First-principles data

## Ba3Sc2O5S (P4/mmm)
r²SCAN results
rms displacement of Ba along c at 298 K: 0.094 Å
u_rms,⊥c(Ba, 298 K): 0.087 Å
rms displacement of Sc along c at 298 K: 0.078 Å
u_rms,⊥c(Sc, 298 K): 0.067 Å
rms displacement of O along c at 298 K: 0.110 Å
u_rms,⊥c(O, 298 K): 0.089 Å

## MgZnS2 (P-4m2)
HSE06 results
high-frequency relative permittivity: 4.40
index of refraction: 2.10
optical birefringence: 0.024
reflectance R (hν < E_g): 0.125
electronic polarisability: 10.7 Å³ per formula unit

## Cd3BeSe4 (P-43m, #215), hole carriers
HSE06 with spin–orbit coupling results
Seebeck coefficient (1e+18 cm⁻³ doping, 600 K): 679 uV/K
Seebeck coefficient (1e+19 cm⁻³ doping, 600 K): 482 uV/K
Seebeck coefficient (1e+20 cm⁻³ doping, 600 K): 288 uV/K
Seebeck coefficient (1e+21 cm⁻³ doping, 600 K): 133 uV/K

## MgHgSe2 (Pmn2_1, #31), hole carriers
r2SCAN with spin–orbit coupling results
remark: The undoped crystal's own electrons and holes change the coefficient by 10 μV/K or more up to 10¹⁸ per cm³ at 900 K, and the second set's often at heavier doping and lower temperature too. Those values hang on the gap, and on giving electrons and holes the same relaxation time. r2SCAN usually makes a gap too narrow. HSE06 gives these bands a gap of 1.28 eV
maximum PF/τ at room temperature: 4.6 ×10¹⁰ W/(m K² s)
maximum PF/τ at 600 K: 12 ×10¹⁰ W/(m K² s)
maximum PF/τ at 900 K: 23 ×10¹⁰ W/(m K² s)

## MgMn2F6 (R-3)
r2SCAN+U results
mean force-constant self-term for Mg: 201 N/m
mean force-constant self-term for Mn: 172 N/m
mean force-constant self-term for F: 107 N/m

## TeSe2 (C2), at 300 K
r2SCAN+rVV10 results
median MFP of heat-carrying phonons: 17 nm
median velocity of the phonons responsible for heat conduction: 1.8 km/s
median phonon lifetime (heat-carrying modes): 9.5 ps

## SrYAgTe2S (Cmcm), electrons
HSE06 with spin–orbit coupling results
Seebeck coefficient (1e+18 cm⁻³ doping, 600 K): -506 uV/K
Seebeck coefficient (1e+19 cm⁻³ doping, 600 K): -310 uV/K
Seebeck coefficient (1e+20 cm⁻³ doping, 600 K): -137 uV/K
Seebeck coefficient (1e+21 cm⁻³ doping, 600 K): -47 uV/K

## Ca3Fe2N4 (Imm2, #44)
r2SCAN and HSE06 results
highest infrared-active longitudinal optical mode frequency: 870 cm-1

## Mg2GeSiN4 (Pmn21), at 300 K
r²SCAN results
κ_L: 63 W/(m K)
κ_L (isotopically pure): 69 W/(m K)
lattice contribution to the thermal conductivity with 100 nm grains: 21 W/(m K)
lattice thermal diffusivity (D_lat): 26 mm²/s
isochoric heat capacity per unit volume: 2.40 MJ/(m³ K)
anharmonic phonon linewidth as a percentage of phonon frequency (weighted by heat capacity): 0.41

## BaRu6O12 (P4/n), at 300 K
r²SCAN results
frequency at 50% cumulative lattice thermal conductivity for 100 nm grains: 83 cm-1
frequency at 90% cumulative lattice thermal conductivity for 100 nm grains: 238 cm-1

## Ca2AgSi3 (Fmmm, #69)
r2SCAN with spin–orbit coupling results
remark: The undoped crystal's own electrons and holes change the coefficient by 10 μV/K or more up to 10²¹ per cm³ at 300 K, up to 10²¹ at 600 K and up to 10²¹ at 900 K, and the second set's often at heavier doping and lower temperature too. Those values, of which some even have their sign reversed, hang on the overlap, and on giving electrons and holes the same relaxation time. r2SCAN can close a real gap. HSE06 gives these bands no gap
undoped electrical conductivity over relaxation time along the c axis at room temperature: 63 ×10¹⁸ per Ω m s
undoped electrical conductivity over relaxation time along the c axis at 600 K: 63 ×10¹⁸ per Ω m s
undoped electrical conductivity over relaxation time along the c axis at 900 K: 66 ×10¹⁸ per Ω m s

## Ga5P3Te2S (Pmm2, #25)
r²SCAN results
C44: 40.1 GPa
C55: 47.9 GPa
C66: 19.5 GPa